{"formula": "monteponite (cadmium oxide)", "case": "Er dopant on a Cd site (Er_Cd), 1 in 16", "xc": "SevenNet-l3i5 (machine-learned potential)", "substitution energy E_sub [eV]": -5.69}
{"formula": "Au3Cu2Zn3(10-10) slab", "sg": "P-62m", "case": "12.1 Å film", "xc": "r²SCAN", "surface formation energy [J/m^2]": 1.09}
{"formula": "LuBiO4", "sg": "C2/c", "case": "neutral Lu vacancy, 24-atom cell", "xc": "HSE06", "average displacement of first-nearest-neighbor atoms away from the defect site [Å]": 0.260, "largest displacement of a host atom [Å]": 0.606}
{"formula": "Ru2Ta2C3", "sg": "P-1", "xc": "GGA-PBEsol", "cell volume per atom [Å3/atom]": 11.6}
{"formula": "NbMo5Pt2", "sg": "P-4m2", "case": "neutral missing Nb atom (v_Nb), 32-atom cell, from the pure elements", "xc": "GGA-PBEsol", "E_form [eV]": 3.06}
{"formula": "ordered Sc4Pt2CuZn0.5Cd0.5", "sg": "P2/m", "xc": "GGA-PBEsol", "electronic DOS in a window of about ±0.4 eV centered on the Fermi energy [states/eV per atom]": 0.661, "Voigt–Reuss–Hill shear modulus [GPa]": 42.65, "Hill Young's modulus EH [GPa]": 114.5, "highest zone-center phonon frequency of the computed cell [cm^-1]": 272.1, "energy of mixing ΔE_mix (reference states: Sc4Pt2CuZn and Sc4Pt2CuCd, both in space group R-3m) [meV atom⁻¹]": 1.158, "ν_VRH": 0.342}
{"formula": "Ta2NbAsP2", "case": "slab model of the (010) surface, about 15 Å thick ({10-10} on the underlying hexagonal axes), with Mo for the outermost Ta", "xc": "HSE06", "electronic DOS in a window of about ±0.2 eV centered on the Fermi energy [states/eV per atom]": 0.338}
{"formula": "anti-bixbyite magnesium nitride", "case": "Cr dopant on a Mg site (Cr_Mg), 1 in 24", "xc": "SevenNet-0 (machine-learned potential)", "substitution energy E_sub [eV]": 0.81}
{"formula": "Ba2Au6AgZn", "sg": "C2/m", "case": "(010) surface, 6.9 Å film", "xc": "LDA", "electron work function [eV]": 4.06}
{"formula": "Sc2Fe3Cu", "sg": "P63/mmc", "case": "(10-10) surface, 8.3 Å film", "xc": "r2SCAN+rVV10", "remark": "doubtful: it includes the strain energy of another functional's geometry", "surface formation energy [J/m^2]": 2.01}
{"formula": "Mg5Ag5Zn2", "sg": "C2/m", "case": "Ga dopant on a Zn site (Ga_Zn), 1 in 6", "xc": "SOGGA11", "electronic DOS in a window of about ±0.4 eV centered on the Fermi energy [states/eV per atom]": 0.322}
{"formula": "Nb2Fe(100) slab", "sg": "I4/mcm", "case": "6.0 Å film", "xc": "GGA-PBEsol", "surface formation energy [J/m^2]": 2.84}